r2SCAN+rVV10 run on orthorhombic Y3BiSb2 [Immm] finished: reflectance at 450 nm = 39 %, reflectance at 550 nm = 40 %, reflectance at 633 nm = 40 %, reflectance at 650 nm = 40 %
DFT (r2SCAN) run on tetragonal Pd4Au3Zn [I4/mmm] finished: reflectance at 450 nm = 54 %, reflectance at 550 nm = 60 %, reflectance at 633 nm = 63 %, reflectance at 650 nm = 64 %